DFT (PBE) predicts that Pb2BiTaO6 [P4/mmm] has a formation energy of -1.51 eV per atom.
Stillinger-Weber (force field) gives an ultrathin sheet of WSeTe (-1.2% equibiaxial in-plane strain) a strain energy per atom of 3.811 meV/atom and a mean normal membrane stress (tension positive) of -1.559 N/m.